Simulation summary

Within ωB97M-V/SMD//B3LYP-D4 with no outer waters, the [Zr(C$_{2}$O$_{4}$)(H$_{2}$O)$_{6}$]²⁺ complex in water (dodecahedral, singlet, ligand bound by 2 carboxyl O; ligand, in any protonation state: oxalate) is found to have a minimum Wiberg bond order between Zr and a carboxyl O of the ligand of 0.55, a Zr–O(ligand carboxyl) Wiberg bond order (max.) of 0.59, a Zr–O$_{w}$ Wiberg bond index (min) of 0.35 and a maximum zirconium–water bond order (Wiberg) of 0.42.

aqueous [Zr(C2H4NO2)2(OH)2(H2O)] (capped octahedral, singlet, ligand bound by 2 amine N and 2 carboxyl O; ligand, in any protonation state: glycinate) was studied in ωB97M-V/SMD//B3LYP-D4 with no outer waters, where its minimum Wiberg bond order between Zr and a carboxyl O of the ligand equals 0.45, its Zr–O(ligand carboxyl) Wiberg bond order (max.) equals 0.50, its lowest Wiberg bond order from Zr to the ligand's amine N equals 0.34, its highest Wiberg bond order from Zr to the ligand's amine N equals 0.36, its lowest Zr–hydroxide bond order (Wiberg) equals 0.82 and its max. WBI(Zr–OH) equals 0.83.